Within HSE, the FeGaGe(010) surface (space group Fddd) (4.3 Å thick film) is found to have a work function of 4.03 eV. Within HISS, the Br3InSn(11-20) surface (space group R3c) (8.0 Å thick film) is found to have an electron affinity of 3.13 eV. Within DD-RSH-CAM, S3Zr (space group P2_1/m) is found to have a calculated widest gap near the Fermi level of 2.186 eV and a calculated gap between filled and empty levels of 2.186 eV. Experiment gives it an optical gap of 2.08 eV (ZrSe3 type, single crystal, indirect exciton gap, E perpendicular to b, optical absorption). Within r²SCAN0, Al at the Sc position (site 3 of 3) in InN6Sc5 (space group P2/m) (1 out of 10) is found to have a calculated widest gap near the Fermi level of 2.838 eV and a calculated gap between filled and empty levels of 2.838 eV. Within SCAN, Bi substituting for Sn in SnSi4 (space group C2/m) (25% Bi) is found to have a calculated widest gap near the Fermi level of 0.311 eV and a calculated gap between filled and empty levels of 0.000 eV. YScO2 (space group R-3m) was studied in r²SCAN, where its calculated gap between filled and empty levels equals 0.000 eV. the CGe2Si3(11-20) surface (space group P3m1) (7.3 Å thick film) was studied in r²SCAN, where its electron affinity equals 4.81 eV. Within r²SCAN, a 2D slab of Br2CoO3Sb2 (space group P-1) (1-layer) (remark: not the ground state) is found to have an electron affinity of 3.91 eV.